Computed values

gaseous CoCp(CO)(SMe2)⁺ (cation of: carbonyl(cyclopentadienyl)(dimethyl sulfide)cobalt) was studied in ωB97M-V//ωB97X-D3(BJ), where its ground state multiplicity M equals 2.
Within ωB97M-V//ωB97X-D3(BJ), gaseous CoCp(SMe2)⁺ (cation of: (cyclopentadienyl)(dimethyl sulfide)cobalt) is found to have a ground state multiplicity M of 4.
Within ωB97M-V//ωB97X-D3(BJ), gaseous Co(OAc)3⁺ (cation of: tris(acetato)cobalt) is found to have a ground state multiplicity M of 2.
gaseous Fe(CO)3(py)⁻ (anion of: tricarbonyl(pyridine)iron) was studied in ωB97M-V//ωB97X-D3(BJ) (remark: spin-contaminated), where its ground state multiplicity M equals 2.